First-principles data

## wurtzite GaN (P63mc), Re on Ga's site, net spin 0 μB at charge +4 and 1 μB at charge +3
DFT-r2SCAN results
remark: an unsure charge correction; one charge would lose its carrier to a band; this method missed its lab check
(4+/3+) level relative to the valence band maximum: -0.20 eV
(4+/3+) level's depth below the conduction band minimum: 2.56 eV

## AlAs, Zn_Al
r2SCAN with HSE06 band edges + a polaron self-interaction correction results
remark: may be too deep; this method missed its lab check
acceptor ionization energy (0/−): 0.36 eV
(0/−) level's depth below the conduction band minimum: 1.73 eV

## PbZrO3 (Pbam), Sn on Pb's site, on the 4g site with 4 O neighbours at a mean 2.50 Å
r2SCAN with HSE06 band edges results
remark: a charge may not be stable; the carriers may be the host's own; the host's gap is unsure; the carriers probably lie mostly on the host's atoms
(0/2−) level relative to the valence band maximum: 3.72 eV
(0/2−) level's depth below the conduction band minimum: 0.13 eV

## substitutional nitrogen impurity (N_O) in amorphous In-Ga-Zn-O of composition In:Ga:Zn = 1:1:4, at an O position whose bonds measured 1.90 and 1.91 Å to Zn and 2.07 Å to In before the defect was introduced
DFT-HSE06 results
remark: a learned potential made the glass; not checked against measurements, and a related check on crystals missed; one site in one model; may include the glass's own relaxation; includes a lasting rearrangement of the glass
(+/−) level relative to the valence band maximum: 1.43 eV

## C-type Y2O3, Ti_Y, 8a site, CN = 6 (O), d_avg = 2.28 Å
DFT-HSE06 results
remark: less sure for a partly filled d or f shell; the carriers may be the host's own; a charge may not be stable; the host's gap may be too narrow; this method missed its lab check
acceptor ionization energy (0/−): 5.24 eV
(0/−) level's depth below the conduction band minimum: 0.42 eV

## W vacancy in freestanding monolayer 2H-WS2
dielectric-dependent range-separated hybrid r2SCAN results
remark: such values missed their lab check
(−/2−) level relative to the valence band maximum: 2.61 eV
(−/2−) level's depth below the conduction band minimum: 0.32 eV
CTL (-1/-2) w.r.t. vacuum: -3.82 eV

## chlorine on the nitrogen site in freestanding monolayer h-BN
r2SCAN+rVV10 + spin-orbit coupling results
remark: such values missed their lab check
(2+/+) level relative to the valence band maximum: -0.76 eV
CTL (+2/+1) w.r.t. vacuum: -6.80 eV
(+/0) level relative to the valence band maximum: -0.26 eV
CTL (+1/0) w.r.t. vacuum: -6.30 eV
acceptor ionization energy (0/−): 4.78 eV
CTL (0/-1) w.r.t. vacuum: -1.26 eV

## As2Se3 (C2/m), Cu_i
DFT-HSE06 results
remark: a lower state may be missing; less sure for a partly filled d or f shell; this method missed its lab check
(+/−) level relative to the valence band maximum: 0.80 eV
(+/−) level's depth below the conduction band minimum: 0.22 eV